When CdCu2SSe3Sn (Cm) is calculated with PBEsol+SOC, the calculated band gap is 0.0 eV. We ran GGA-PBEsol on calcium ferrite-type In2O4Sr (under uniaxial strain of +1.2% in the [001] direction) (remark: without LO-TO splitting) and found that its highest zone-center phonon is 573 cm⁻¹.